First-principles data

DFT (r2SCAN) gives La4CdGa3 in Cm a formation energy per atom of -0.56 eV atom⁻¹. DFT (r2SCAN) gives a (10-13)-oriented surface of TiBeB in #194 a γ_surf of 2.99 J m⁻². r²SCAN+rVV10 gives HoPSe4 in #2 a B0 of 22 GPa. DFT (r2SCAN) gives Ca7Sc2O10 in Cmcm a formation energy per atom of -3.35 eV atom⁻¹. r²SCAN+U gives a (311)-oriented surface of Hf2TiO6 in #15 a γ_surf of 1.18 J m⁻². r²SCAN+U predicts that Ba2FeTaO6 in P4/mmm has a calculated min. direct gap of 1.74 eV. DFT (r2SCAN) gives Na2Nd2Cu(BO3)3 in #46 an atomic volume of 12.0 Å^3/atom. r²SCAN, with faces that a learned potential relaxed and DFT didn't gives Fe5Te4 in I4/m a 5 nm particle formation energy from slabs optimized with a machine learning potential rather than DFT of 0.018 eV atom⁻¹. r²SCAN+rVV10 gives Na2MoO2F4·H2O in #19 a formation energy per atom of -2.33 eV atom⁻¹. r²SCAN+rVV10 gives Cu3As in P63/mmc a total magnetic moment per atom of 0.00 μB/atom. DFT (r2SCAN) gives Ti22N29 in #12 a B0 of 230 GPa. DFT (r2SCAN) gives the (102) surface of La3Al2O7 in I4/mmm a work function Φ of 2.49 eV. DFT (r2SCAN) gives Th2HfTaON5 in Pc a total magnetic moment per atom of 0.00 μB/atom. DD-r²SCANH with spin-orbit coupling gives 9R-BaSiO3 an excess of the smallest direct bandgap over the fundamental bandgap at the DD-r2SCANH level of 0.27 eV. r²SCAN+rVV10 gives K2H(CN) in #160 a calculated electronic band gap of 3.84 eV. DFT (r2SCAN) predicts that PrZnAsO in #129 has a formation energy per atom of -1.97 eV atom⁻¹.